First-principles data

HSE run on 4H-SiC (P63mc), Cl on C's site next to Ga on Si's site, 4H polytype, charge -1, spin 1/2, on the hexagonal site of C and the hexagonal site of Si, about C1 symmetry, nucleus: Si with 4 C at 1.88 to 1.89 Å and 1 Si at 2.64 Å, 2.64 Å from the atom with the most spin (remark: the isotropic part lacks core polarization) finished: principal ²⁹Si hyperfine value (smallest in size) = -30.6 MHz, principal ²⁹Si hyperfine value (middle in size) = -30.7 MHz, principal ²⁹Si hyperfine value (largest in size) = -34.1 MHz